{"compound": "Ti2InN", "space_group": "P63/mmc", "system": "dilute Ag solute", "method": "r²SCAN", "enthalpy of solution of Ag [eV]": -0.18, "Ag dissolution enthalpy under solute-saturated conditions [eV]": -0.18, "ΔV per Ag atom [Å3]": -1.1}
{"compound": "orthorhombic Hf₃BN₂", "space_group": "Cmcm", "method": "PBEsol", "atomic volume [Å3/atom]": 11.8}
{"compound": "tetragonal In₂Mg₂Sr", "space_group": "I4/mmm", "method": "r2SCAN+rVV10", "area fraction of {001} facets in the Wulff shape [%]": 1.4}
{"compound": "tetragonal SnZn₂GeP₄", "space_group": "I4̄", "method": "r2SCAN+rVV10", "bulk modulus B0 [GPa]": 81}
{"compound": "Cs2Gd2Sb2Se9", "space_group": "C2/m", "method": "r2SCAN+rVV10", "G [GPa]": 13, "Young's modulus E [GPa]": 34}
{"compound": "alpha-bismuth monobromide", "method": "r2SCAN+rVV10", "mass density [g/cm^3]": 6.92, "signed distance to the hull of all other phases (positive above) [meV/atom]": 13, "energy of cohesion [eV/atom]": 2.54}
{"compound": "monoclinic barium iridate", "space_group": "C2/c", "system": "(110)-oriented surface", "method": "r²SCAN", "r²SCAN adsorption energy E_ads of molecularly adsorbed H₂ [eV]": -0.07}
{"compound": "Cs4BaI6", "space_group": "R-3c", "method": "HSE06", "theoretical Eg (direct) [eV]": 4.92}
{"compound": "Zr3TaSi2", "space_group": "Fmm2", "method": "r2SCAN+rVV10", "bulk modulus B0 [GPa]": 155}
{"compound": "orthorhombic perovskite yttrium scandate", "system": "ion: Cu, by: interstitial, directions: 1", "method": "a search for hops corrected in HSE06 (with a learned potential, which alone relaxed some or all structures)", "Em (Cu_i, lowest-barrier path, HSE06) [eV]": 0.382}
{"compound": "CdZnSe2", "space_group": "I-42d", "method": "r²SCAN", "enthalpy of formation [eV/atom]": -0.80}
{"compound": "La4Cu3Sb8", "space_group": "I-42m", "method": "r²SCAN", "mass density [g/cm^3]": 7.18, "signed distance to the hull of all other phases (positive above) [meV/atom]": -3, "energy of cohesion [eV/atom]": 4.06, "DOS(EF) [per eV per atom]": 0.35}
{"compound": "YVO3", "space_group": "Pnma", "method": "HSE06", "mass density [g/cm^3]": 5.58, "signed distance to the hull of all other phases (positive above) [meV/atom]": -30}
{"compound": "rhombohedral V₁₅TaTi₈O₅₆", "space_group": "R3", "method": "HSE06", "theoretical fundamental gap including spin–orbit effects [eV]": 3.46}
{"compound": "triclinic CrSc₂₄Se₂₄S₂₃", "space_group": "P1", "method": "r²SCAN", "enthalpy of formation [eV/atom]": -1.66}
{"compound": "MgGaF5", "space_group": "P-1", "method": "r²SCAN", "atomic volume [Å3/atom]": 11.8}
{"compound": "zinc-blende ZnSe", "space_group": "F-43m", "method": "HSE06+D3", "theoretical Eg (direct) [eV]": 2.53, "theoretical fundamental gap including spin–orbit effects [eV]": 2.38, "mass density [g/cm^3]": 5.40, "signed distance to the hull of all other phases (positive above) [meV/atom]": -466, "measured": "band gap = 2.67 eV (zincblende), band gap = 2.7 eV (p-type), density = 5.266 g/cm³ (cubic, 300 K)"}
{"compound": "monoclinic InMg₂AgSe₄", "space_group": "Cm", "system": "(201̄)-oriented surface", "method": "r2SCAN+rVV10", "surface energy per unit area [J/m²]": 0.51}
{"compound": "orthorhombic NiPrGe₃", "space_group": "Cmmm", "system": "(131)-oriented surface, non-spin-polarized", "method": "r²SCAN", "work function [eV]": 3.86}
{"compound": "rhombohedral InZnPSe", "space_group": "R3m", "method": "r2SCAN+rVV10", "bulk modulus B0 [GPa]": 68}
{"compound": "monoclinic HgAg₂GeTe₂S₂", "space_group": "C2", "system": "substitutional Sb on the Te site", "method": "r2SCAN+rVV10, against HSE06's band edges", "deepest defect level measured from the nearest band edge [eV]": 0.22, "acceptor energy level EA measured from the top of the valence band [eV]": 0.64, "classical capture barrier height in the configuration coordinate diagram [eV]": 0.29, "photon energy at the acceptor emission maximum [eV]": 0.46}
{"compound": "hexagonal In₃Au₂Sc₃", "space_group": "P6̄2m", "system": "(101̄0)-oriented surface", "method": "r²SCAN", "r²SCAN adsorption energy E_ads of molecularly adsorbed CH₄ [eV]": -0.25}
{"compound": "orthorhombic Hf₂O", "space_group": "Pnnm", "system": "(201)-oriented surface", "method": "r²SCAN", "work function [eV]": 3.10}
{"compound": "α-manganese arsenide", "space_group": "P6₃/mmc", "method": "the RPA on formation and cohesion (on r2SCAN's orbitals)", "atomisation energy per atom within the random phase approximation (RPA) [eV/atom]": 3.01}